Computed values

BaSrMnZn2As2O2 (space group I4mm) (+0.5% biaxial strain in the (001) plane) was studied in PBEsol, where its volume per atom equals 18 Å^3/atom.
monoclinic Mg6Te5Se (space group C2/m, #12) was studied in r²SCAN, where its volume per atom equals 25 Å^3/atom.
trigonal FeCo9Ni2 (space group P3m1, #156) was studied in HSE06, where its volume per atom equals 12 Å^3/atom.
tetragonal Rb2ZnSnTe4 (space group I-42m, #121) was studied in r²SCAN, where its volume per atom equals 36 Å^3/atom.
Within TM, LaBi (space group P4/mmm) (at 4.5 GPa) is found to have a volume per atom of 29 Å^3/atom.
rhombohedral Al5P2AsSb2 (space group R3m, #160) (43% unlike-species pairs, R3m ordering) was studied in PET-MAD-S 1.6 (machine-learned potential), where its volume per atom equals 24 Å^3/atom.
Within HSE06, cubic K2UBr6 (space group Fm-3m, #225) is found to have a volume per atom of 37 Å^3/atom.
Within vdW-DF2, hexagonal Pd5AuGe3 (space group P63/mcm, #193) (at a pressure of 2.5 GPa) is found to have a volume per atom of 18 Å^3/atom.
Within MACE-MPA-0 (machine-learned potential), tetragonal LaGaO (space group P4/nmm, #129) is found to have a volume per atom of 22 Å^3/atom.
tetragonal WIr2Co (space group I4/mmm, #139) (ferromagnetic alignment) was studied in LDA (remark: doubtful), where its volume per atom equals 13 Å^3/atom.
monoclinic LiBi3O8 (space group C2/m, #12) was studied in mBEEF, where its volume per atom equals 15 Å^3/atom.
beta1-Cu3Al (space group Fm-3m) (-0.75% biaxial strain in the (110) plane) was studied in EAM (force field), where its volume per atom equals 11 Å^3/atom.
Within r²SCAN, hexagonal Ta6Bi2P (space group P-62m, #189) is found to have a volume per atom of 19 Å^3/atom.
Nb2CoAl4 (space group Cm) (spins alternating (001) planes) was studied in r²SCAN, where its volume per atom equals 15 Å^3/atom.
Within rSCAN, cubic Fe3NiN4 (space group P-43m, #215) is found to have a volume per atom of 9 Å^3/atom.
Within r²SCAN, trigonal PbMgS2 (space group P3m1, #156) (at a pressure of 8 GPa) is found to have a volume per atom of 24 Å^3/atom.